Calculations on the reaction Al* + NbCl5(g) → [1 Nb in Al's place, with 2 Cl adsorbed]* + AlCl3(g) at a top Al atom (originally bonded to 3 O) on bare (0001) surface of α-Al2O3 (1.37 nm² surface cell) with HSE06-D3(BJ)//r2SCAN+rVV10 (remark: not checked against measurements) yield a reaction energy ΔE of the surface conversion of -2.34 eV.